DFT results

Q: What does r²SCAN+rVV10 give for the ligand transfer F* + Al(CH3)3 → CH3* + AlF(CH3)2, which hands CH3 to a top La atom (originally bonded to 9 F; already with 1 CH3 in place of as many F) on (0001) LaF3 surface (A = 1.33 nm² per surface cell)?
A: The C-La distance at the transition state (a bond that the reaction forms) is 2.65 Å, the Al-F distance at the transition state (a bond that the reaction forms) is 1.77 Å, the Al-C distance at the transition state (a bond that the reaction breaks) is 2.77 Å, the F-La distance at the transition state (a bond that the reaction breaks, shorter of two) is 2.53 Å, the F-La distance at the transition state (a bond that the reaction breaks, longer of two) is 2.57 Å and the lower bound on the transition state's imaginary frequency is 188 cm-1.